r²SCAN run on triclinic Zn3Hg2Se2STe2 in P1, Cm order with 54% unlike pairs (remark: doubtful: it includes the strain energy of another functional's geometry) finished: relative energy taking the Cm atomic ordering with 46% unlike-species pairs as zero = 0.892 meV per atom